DFT results

SnZnS2 (space group P6_3mc), in the unit cell of SnZnSe2 by evGW0@r2SCAN → computed direct band gap 2.193 eV
Pb3MgSe4 (space group R-3m), under uniaxial strain of +1.5% in the [1-100] direction, other dimensions fixed by PBEsol → computed band gap 0.25 eV
zinc-blende BeS (space group F-43m) by r2SCAN → computed direct band gap 6.250 eV
Ir3Se2Te4 (space group C2/m), uniaxially strained by -1.5% along [100] by PBEsol → density of states within about 0.2 eV of the Fermi energy 0.176 states/eV per atom, strain energy per atom 2.690 meV/atom, tension-positive uniaxial stress -2.567 GPa
Ge2H6O2S (space group Cmcm) by evGW0@r2SCAN → computed band gap 5.62 eV
LaNi3PtIn6 (space group Amm2) by r2SCAN → density 9.349 g/cm^3, nearest-neighbor distance averaged over all atoms 2.696 Å, lattice parameter a 4.324 Å, unit-cell parameter b 7.628 Å, c 12.91 Å, In-site bond distance averaged over the first neighbor shell 2.930 Å
Zr7Ni6 (space group R-3m) by optPBE-vdW → density of states within about 0.4 eV of the Fermi energy 1.054 states/eV per atom
W4PtGaS8 (space group F-43m) by r2SCAN-L → average volume per atom 18.4 Å^3/atom
La2Zr2SiO9 (space group C2/m) by PBEsol → average volume per atom 13.6 Å^3/atom
V2Ag5 (space group I4/mmm) by PBEsol → formation energy from the elements 0.14 eV per atom
LaMoN3 (space group P2_1/m), (001) in-plane biaxial strain of +2% by GAM → computed band gap 1.44 eV
A15 Zr3Au (space group Pm-3n), (111) in-plane biaxial strain of +1.5% by PBEsol → density of states within about 0.2 eV of the Fermi energy 1.076 states/eV per atom, half-trace of the in-plane stress tensor (compression negative) 2.442 GPa
CsHgTlCl6 (space group P312) by PET-MAD-S 1.6 (machine-learned potential) → lowest zone-center optical phonon frequency (negative if imaginary) 30.91 cm-1
alpha-As2Te3 (space group C2/m), +4.5% shear strain between [001] and [010] by SCAN+rVV10 → computed band gap 0.35 eV [experimental value: unstrained As2Te3 (monoclinic, C2/m): band gap 1.0 eV (0 K)]
MgLa2TiO6 (space group R-3) by r2SCAN0 → computed direct band gap 6.088 eV
MgHgZn2Te4 (space group Amm2), (010) in-plane biaxial strain of +1% by PBEsol → average volume per atom 31.1 Å^3/atom
Sc4In3Te (space group Cmmm) by r2SCAN → formation energy from the elements -0.51 eV per atom
Ta8Nb2MnMo (space group I4/mmm) by SevenNet-0 (machine-learned potential) → average volume per atom 17.5 Å^3/atom
HfGeO4 (space group P21/c) by r2SCAN → formation energy from the elements -2.81 eV per atom
MnRh2Cu6 (space group C2/m) by SevenNet-0 (machine-learned potential) → bulk modulus K 135 GPa
Ge6Se5Te (space group C2/m), uniaxially strained by -1.5% along [100] by r2SCAN → strain energy per atom 1.243 meV/atom, tension-positive uniaxial stress -1.030 GPa
Cu5Co3PtNi (space group P4mm) by EAM (force field) → second-order elastic constant C44 90.10 GPa, Poisson's ratio (Voigt–Reuss–Hill average) 0.327, longitudinal wave velocity of the polycrystalline aggregate 4.666 km s⁻¹, transverse elastic wave velocity in the polycrystal 2.366 km s⁻¹, Debye temperature ΘD from the average sound velocity 348.0 K
β-MoSi2 (space group P6222) by HSE06 → computed band gap 0.55 eV
CoRh6Pt (space group P4/mmm) by PET-OMat-S (machine-learned potential) → average volume per atom 13.9 Å^3/atom